## GaZr4N2S (space group No. 187), Hf_Zr center (site 2 of 2), on 1 of 16 sublattice sites
MACE-MPA-0 (machine-learned potential) results
substitution energy: 0.11 eV

## ZrBaGeO5 (space group No. 15), neutral Vac_Ba center, 32 atoms/cell
r2SCAN+rVV10 results
net spin moment of the cell: 2 μB
largest spin moment on one atom: 0.457 μB

## RhPoBr (space group No. 12), two-dimensional structure, 3L
r2SCAN+D3(BJ) results
cleavage energy: 0.40 J/m²

## Zn3Ni7 (space group No. 12)
r2SCAN meta-GGA results
remark: doubtful
formation energy: -0.13 eV per atom

## ordered CdS0.75Te0.25 (space group No. 160), As_S center (site 2 of 3), on 1 of 12 sublattice sites
r2SCAN meta-GGA results
remark: doubtful: the moment doesn't fit the electron count, so bands are partly filled on this k-mesh
net spin moment of the cell: 0.556 μB
largest spin moment on one atom: 0.071 μB

## Ni3CaSb2(100) surface (space group No. 12), 14.2 Å thick film
DFT-LDA results
work function: 4.16 eV

## Ni6CoHf2, (001) slab, ~12 Å thick, indexed on the ordered crystal's axes
HSE06 hybrid DFT results
net magnetic moment: 0.45 μB per atom

## alpha-AuTi, Li_Ti center, on 1 of 16 sublattice sites
HSE06 hybrid DFT results
density of states within about 0.4 eV of the Fermi level: 0.481 states/eV per atom

## Hf2FeIr (space group Fm-3m), Ti substituting for Hf, 1 in 16
BEEF-vdW results
density of states within about 0.4 eV of the Fermi level: 0.542 states/eV per atom
spin polarisation near the Fermi level: 42.15 %
net spin moment of the cell: 7.696 μB
largest spin moment on one atom: 1.409 μB

## ordered Hf0.5Zr0.5N (space group No. 187)
DFT (PBEsol) results
bulk modulus: 271 GPa

## Zr3Fe2Si4 (space group No. 12)
DFT (PBEsol) results
volume: 15.1 Å³ per atom

## AuNb3 (space group No. 223), W_Nb center, on 1 of 24 sublattice sites
AM05 results
remark: doubtful: it includes the strain energy of another functional's geometry
substitution energy: 0.69 eV